DFT results

formula & symmetry & system & theory & remark & aggregate shear-wave velocity V$_S$ [km s⁻¹] & Debye temperature derived from elastic moduli [K] \\
\hline
Hg$_2$CdS$_2$Se & C2, no. 5 & - & DFT (PBEsol) & - & 1.392 & 161.1 \\
KAu₂PSe₄ & I222, orthorhombic & - & BEEF-vdW & - & 0.939 & 100.9 \\
Sc$_6$AsP$_2$S$_3$ & C2/m, no. 12 & - & PET-MAD-S 1.6 (machine-learned potential) & - & 4.002 & 498.1 \\
NiRbCsO$_2$ & Cmcm, no. 63 & - & PET-OMat-S (machine-learned potential) & - & 1.590 & 180.0 \\
Al$_2$GaSbAs$_2$ & Imm2, no. 44 & - & DFT (r2SCAN) & - & 3.062 & 346.7 \\
Cd$_2$SrCs$_2$S$_4$ & C2/m, no. 12 & - & DFT (PBEsol) & - & 1.857 & 199.3 \\
MgSrSe$_4$ & I222, no. 23 & - & DFT (PBEsol) & - & 2.205 & 250.7 \\
Co6SiGe & Fm-3m & - & PET-OMat-S (machine-learned potential) & - & 2.580 & 388.2 \\
Al$_2$GaN$_2$P & P2$_1$, no. 4 & - & DFT (r2SCAN) & - & 4.818 & 672.4 \\
Pt$_3$Ru$_6$Nb$_2$Ta & C2/m, no. 12 & - & MACE-MPA-0 (machine-learned potential) & - & 3.211 & 430.1 \\
GaInCu$_2$MgS$_5$ & Cm, no. 8 & - & DFT (PBEsol) & - & 2.551 & 313.9 \\
Na2MoO2Se2 & C2/c & - & hybrid DFT (HSE06) & doubtful: it relaxed to a cell whose proportions differ from the given one's by over 8% & 1.508 & 174.5 \\
Ge7C & Amm2 & - & hybrid DFT (HSE06) & - & 3.306 & 400.9 \\
Mg$_6$S$_2$Te$_3$Se & Cm, no. 8 & - & DFT (PBEsol) & - & 2.039 & 224.3 \\
GaInTe$_5$ & I-4, no. 82 & - & DFT-LDA & - & 1.738 & 183.0 \\
AgNaSe & Cmme, no. 67 & - & DFT (r2SCAN) & doubtful: it relaxed to a cell whose proportions differ from the given one's by over 8% & 1.163 & 130.4 \\
Ti$_2$K$_2$F$_4$BrCl$_3$ & I4mm, no. 107 & - & SevenNet-0 (machine-learned potential) & - & 2.695 & 318.8 \\
Ta3Nb2Mo & Cmmm & - & MACE-MPA-0 (machine-learned potential) & - & 1.684 & 217.8 \\
wurtz-stannite Ag$_2$ZnSiS$_4$ & - & - & DFT (PBEsol) & - & 2.225 & 274.1 \\
KFr$_2$IBr$_2$ & C2/m, no. 12 & - & PET-MAD-S 1.6 (machine-learned potential) & - & 1.080 & 97.79 \\
Mg$_2$Na$_2$SbAs & P4mm, no. 99 & superlattice with 1/1 periodicity & DFT (PBEsol) & - & 2.379 & 269.6 \\
K$_2$HSI & P2$_1$/m, no. 11 & - & DFT (PBEsol) & - & 1.466 & 156.4 \\
Au$_3$K$_2$CsBr$_6$ & C2/m, no. 12 & - & hybrid DFT (HSE06) & - & 0.550 & 50.67 \\
Na2LiAgBe4Sb4 & C2/m & - & DFT (PBEsol) & - & 2.152 & 262.9 \\
Na2Ni2PdSe4 & C2/m & - & DFT (PBEsol) & - & 1.309 & 160.4 \\
InLa$_2$S$_4$Cl & C2/m, no. 12 & - & DFT (PBEsol) & - & 2.553 & 299.6 \\
AgAl$_3$Sc$_2$Se$_8$ & Imm2, no. 44 & - & PET-MAD-S 1.6 (machine-learned potential) & - & 2.146 & 251.8 \\
SnCd$_2$SiAs$_4$ & I-4, no. 82 & - & SOGGA & - & 2.228 & 252.0 \\
Ga$_2$Ag$_2$S$_3$Te & C2, no. 5 & - & DFT (PBEsol) & - & 1.913 & 225.9 \\
Co$_4$Y$_4$Si$_3$Ge & I4mm, no. 107 & - & PET-OMat-S (machine-learned potential) & - & 3.037 & 385.6 \\
PdRb$_2$SeS & C2/m, no. 12 & - & hybrid DFT (HSE06) & - & 1.818 & 198.3 \\
CdBe3SeTe3 & Amm2 & - & DFT (PBEsol) & - & 2.370 & 274.2 \\